DFT results

[RPBE on rescaled r2SCAN geometries] W2N in I41/amd, free-standing 0.48 nm diameter [001] nanowire, 12 atoms per repeat, as W8N4 (remark: functionals differ widely on its moments): largest atomic moment, m_max = 0.21 Bohr magnetons, minimum atomic magnetic moment m_min (negative when opposite to the largest moment) = -0.21 Bohr magnetons, net total of the atom-resolved magnetic moments (12-atom cell) = 0.00 Bohr magnetons
[GGA-PBEsol] PdFe in P4/mmm, cleavage along the (001) plane, L1_0 phase, Fe/Pd terminations, interlayer spacing of 1.86 Å at the cleavage plane: largest site magnetic moment with the two halves pulled rigidly apart by 0.15 Å = 2.91 Bohr magnetons, largest site magnetic moment with the two halves pulled rigidly apart by 0.3 Å = 2.93 Bohr magnetons, largest site magnetic moment with the two halves pulled rigidly apart by 0.45 Å = 2.95 Bohr magnetons, largest site magnetic moment with the two halves pulled rigidly apart by 0.6 Å = 2.97 Bohr magnetons, largest site magnetic moment with the two halves pulled rigidly apart by 0.8 Å = 2.98 Bohr magnetons, largest site magnetic moment with the two halves pulled rigidly apart by 1.05 Å = 2.99 Bohr magnetons
[r²SCAN] Ti in P63/mmc, free-standing 0.44 nm diameter [0001] nanowire, 4 atoms per repeat (remark: a lower magnetic state may have been missed; magnetic here, unlike the bulk, perhaps spuriously; another spin state competes): largest atomic moment, m_max = 0.64 Bohr magnetons, minimum atomic magnetic moment m_min (negative when opposite to the largest moment) = 0.01 Bohr magnetons, net total of the atom-resolved magnetic moments (4-atom cell) = 1.93 Bohr magnetons
[r²SCAN] TiSi2 in Cmcm, free-standing [100] nanowire (d = 1.47 nm), 42 atoms per unit cell, composition Ti14Si28 (remark: magnetic here, unlike the bulk, perhaps spuriously; functionals differ widely on its moments; its moments gain little, and may vanish with more k-points): largest atomic moment, m_max = 0.39 Bohr magnetons, minimum atomic magnetic moment m_min (negative when opposite to the largest moment) = -0.03 Bohr magnetons, net total of the atom-resolved magnetic moments (42-atom cell) = 0.67 Bohr magnetons
[PBEsol on rescaled r2SCAN geometries] TaP in I41md, free-standing [100] nanowire (d = 1.2 nm), 24 atoms per unit cell, composition Ta12P12 (remark: functionals differ widely on its moments; another spin state competes): largest atomic moment, m_max = 0.19 Bohr magnetons, minimum atomic magnetic moment m_min (negative when opposite to the largest moment) = -0.04 Bohr magnetons, net total of the atom-resolved magnetic moments (24-atom cell) = 0.46 Bohr magnetons
[r²SCAN] Al3V in I4/mmm, cleavage along the (101) plane, D0₂₂, cleaved between planes 0.85 Å apart, Al-terminated on both sides (remark: r2SCAN probably overstates the clean faces' magnetism): largest site magnetic moment with the two halves pulled rigidly apart by 3.6 Å = 1.82 Bohr magnetons, largest site magnetic moment with the two halves moved rigidly far apart = 1.82 Bohr magnetons
[r²SCAN] Rh in Fm-3m, cleavage fracture on a (111) plane decorated with Zn_Rh substitutional defects, Zn coverage 4.0 atoms nm⁻² or 1 per 4 primitive 1×1 cells, no net cell charge, cleavage through a 2.19 Å interlayer gap (remark: r2SCAN probably overstates the clean faces' magnetism): largest site magnetic moment with the two halves pulled rigidly apart by 2.2 Å = 0.40 Bohr magnetons, largest site magnetic moment with the two halves moved rigidly far apart = 0.40 Bohr magnetons